| crystal | symmetry | system | theory | remark | result |
|---|---|---|---|---|---|
| Sc7Pd2Te2 | Imm2, no. 44 | on the lattice of Sc7Ni2Te2 | optPBE-vdW | - | electronic density of states near the Fermi level (within about 0.4 eV) 0.966 states/eV per atom |
| Fe2Pd2Ni3 | C2/m | -0.8% biaxial strain in the (001) plane | DFT (PBEsol) | - | calculated bandgap energy 0.00 eV |
| CsYbF3 | Pm-3m, no. 221 | - | HSE06 hybrid DFT | 4f levels left out | calculated bandgap energy 9.47 eV |
| W3Mo4 | I4/mmm, no. 139 | - | EAM (force field) | - | volume per atom 15.8 Å^3/atom |
| TaRu7 | Fm-3m, no. 225 | - | GFN1-xTB (tight binding) | - | bulk modulus B0 244 GPa |
| C34H20F4O2 | P-1, no. 2 | at 6 GPa | rVV10 | doubtful: the cell isn't fully relaxed | reciprocal of the direction-averaged inverse hole effective mass 1.203 m0 |
| ordered HfGe0.5Si0.5O4 | I-4, no. 82 | +1% biaxial strain in the (001) plane | r2SCAN meta-GGA | - | unit cell dimension a 4.827 angstrom; c-axis length 10.36 angstrom; density 8.057 g cm⁻³; average nearest-neighbor distance ⟨dNN⟩ 1.790 angstrom; minimum first-shell coordination distance d_min of Si 1.665 angstrom; maximum distance from Si to its first-shell neighbors 1.665 angstrom |
| TiAl5TaMn2 | Cm, no. 8 | - | rSCAN | - | electronic density of states near the Fermi level (within about 0.2 eV) 0.632 states/eV per atom |
| WOs3 | Pmmn, no. 59 | - | DFT (PBEsol) | without LO-TO splitting | highest Γ-point phonon frequency 198 cm^-1 |
| Mo4TiSe8Te2 | P3m1, no. 156 | - | v2-sregTM | - | electronic density of states near the Fermi level (within about 0.4 eV) 0.500 states/eV per atom |
| In2Ga3Al2Sb7 | R3m, no. 160 | - | optB88-vdW | doubtful: it includes the strain energy of another functional's geometry | enthalpy of formation -0.15 eV atom⁻¹ |
| BaSr5O6 | C2/m, no. 12 | - | HSE06 hybrid DFT | - | unit cell dimension a 6.405 angstrom; cell parameter along the b axis 11.10 angstrom; c-axis length 6.399 angstrom; density 5.202 g cm⁻³; average nearest-neighbor distance ⟨dNN⟩ 2.557 angstrom; lattice angle β of the conventional cell 109.5 degrees |